First-principles data

BLYP gives a (10$\bar{1}$0)-oriented La$_{3}$IrSn$_{3}$Ge$_{2}$ surface (space group P$\bar{6}$2m) (6.6 Å film) a N(E) within ~0.2 eV of E$_{F}$ of 0.558 states/eV per atom.

DFT-r2SCAN gives Pd$_{7}$SeTe$_{8}$ (space group Cm) (far pair) a shortest Se–Se distance of 5.311 Å.

DFT (LDA) gives GeBi$_{2}$Se$_{4}$ (space group R3m) a calculated band gap of 0.28 eV.

DFT-PBEsol predicts that a (10$\bar{1}$0)-oriented Nb$_{2}$Ru surface (space group P$\bar{3}$m1) (15.6 Å film) has an electron work function of 4.01 eV.

DFT-PBEsol gives the neutral iron vacancy (V$_{Fe}$) in TaRuFeAl (space group F$\bar{4}$3m) (32-atom cell, from the pure elements) (remark: doubtful) a formation energy E$_{f}$ of 2.27 eV.

DFT (LDA) predicts that a (100)-oriented Nb$_{2}$Au surface (space group P4/nmm) (6.7 Å film) (remark: doubtful: it includes the strain energy of another functional's geometry) has a surface energy γ of 2.73 J/m^2.

revTPSS gives tungsten-site palladium (Pd$_{W}$) in tungsten digermanide (WGe$_{2}$) (space group I4/mmm) (1 in 9) (remark: doubtful: it includes the strain energy of another functional's geometry) a substitution energy of 0.55 eV.

DFT-r2SCAN gives Sc$_{5}$SeS$_{4}$ (space group R$\bar{3}$m) a lattice parameter along the a axis of 3.713 Å and a length of lattice vector c of 45.72 Å.

DFT-r2SCAN predicts that Rb replacing Na in trigonal Na2RuF6 (sodium ruthenium fluoride) (space group No. 162) (1 in 6) (remark: doubtful: the reference from which the result counts may be unsound) has a substitution energy of -0.09 eV.

SCAN+rVV10 gives Ba$_{4}$TeSe$_{3}$S$_{4}$ (space group Cm) (remark: doubtful: it includes the strain energy of another functional's geometry) a ΔH$_{f}$ of -1.61 eV per atom.

DFT-r2SCAN gives a (10$\bar{1}$0)-oriented Ca$_{2}$Pd$_{4}$InSn surface (space group P$\bar{3}$m1) (3.9 Å film) a mean nearest-neighbor separation of 2.700 Å, a height difference between the highest and lowest nuclei in the film of 2.673 Å and a shortest interatomic distance d$_{min}$ of 2.671 Å.

OFR2 gives TaNb3Ir8 (space group P1) a N(E) within ~0.4 eV of E$_{F}$ of 0.679 states/eV per atom.

MVS predicts that a neutral iron-on-scandium antisite defect (Fe$_{Sc}$) in Sc$_{2}$Fe$_{3}$Ir (space group R$\bar{3}$m) (24-atom cell) has a N(E) within ~0.4 eV of E$_{F}$ of 0.452 states/eV per atom, a spin polarization P close to the Fermi level of -23.86 %, a net spin magnetic moment per cell of 31.84 μ_B and a maximum site-projected spin moment of 3.243 μ_B.

r²SCAN+D3(BJ) predicts that 2H-TaS2 (space group P63/mmc) has a N(E) within ~0.4 eV of E$_{F}$ of 0.612 states/eV per atom.

HSE12s predicts that the (10-11) surface of Au8AgZn6 (space group R-3) (11.9 Å film) has a calculated band gap of 0.00 eV.

DFT-r2SCAN gives a neutral nitrogen-on-zinc antisite defect (N$_{Zn}$) in Ti$_{3}$ZnN (space group P6$_{3}$/mmc) (30-atom cell, from the pure elements) a formation energy E$_{f}$ of 0.56 eV.